Calculated properties

PET-MAD-S 1.6 (machine-learned potential) predicts that tetragonal LuIr2B2N (I4/mmm) has a volume of 12.1 Å³ per atom.
HSE06 gives Cd2SnPbPSb3 (P1) a volume of 33.0 Å³ per atom.
AM05 gives tetragonal ZrNb3C4 (I4/mmm) a volume of 11.3 Å³ per atom.
AM05 gives cubic ZrVRu2 (Fm-3m) a volume of 14.9 Å³ per atom.
optB88-vdW predicts that tetragonal K2InGaS4 (I-4) has a volume of 27.1 Å³ per atom.
PBEsol predicts that tetragonal VSe4 (P4/mcc) has a volume of 20.4 Å³ per atom.
PBEsol+D3(BJ) predicts that CdPbPAs (I212121) has a volume of 27.5 Å³ per atom.
r2SCAN gives triclinic ZrTi4Mn (P-1) a volume of 16.8 Å³ per atom.